Si (space group Fd-3m), in shear on (110) along [001], other stresses relaxed by RPBE → shear component of the Cauchy stress at an imposed shear strain of 21% 14.3 GPa, shear component of the Cauchy stress at an imposed shear strain of 24.5% 15.7 GPa, shear component of the Cauchy stress at an imposed shear strain of 28% 16.4 GPa, shear component of the Cauchy stress at an imposed shear strain of 31.5% 16.1 GPa, shear component of the Cauchy stress at an imposed shear strain of 35% 14.4 GPa
AlN (space group P6_3mc), wurtzite, (10-11)[-12-10] shear, all other stress components relaxed by RPBE → shear component of the Cauchy stress at an imposed shear strain of 1.4% 1.66 GPa, shear component of the Cauchy stress at an imposed shear strain of 3.5% 4.14 GPa, shear component of the Cauchy stress at an imposed shear strain of 7% 8.09 GPa, shear component of the Cauchy stress at an imposed shear strain of 10.5% 11.7 GPa, shear component of the Cauchy stress at an imposed shear strain of 14% 14.9 GPa, shear component of the Cauchy stress at an imposed shear strain of 17.5% 17.6 GPa